DFT results

MgBe2(PO4)2(20-1) surface [P2_1/c] by r2SCAN => surface energy 0.55 J/m2
Hf8Cu5Pb2 [P4_2/mnm] by r2SCAN => energy of formation 0.12 eV/atom
SrYMgTaO6 [P-1] by HSE06 => computed band gap 5.90 eV
ThScAl [P4mm] by r2SCAN => density 7.09 g/cm³, energy above competing phases 42 meV/atom, cohesive energy 4.80 eV/atom, states at Fermi level 0.77 per eV per atom
NiCuBi2(11-20) surface [P-3m1], no spin by r2SCAN => surface energy 0.76 J/m2
Sb2Te [P-3m1], (0001) surface by r²SCAN+D4 => surface energy 0.18 J/m2
K8HO3 [R-3m] by r²SCAN+rVV10 => volume 35.9 Å³/atom
HgBe3Te4 [P6_3mc] by r²SCAN+rVV10 => bulk modulus 55 GPa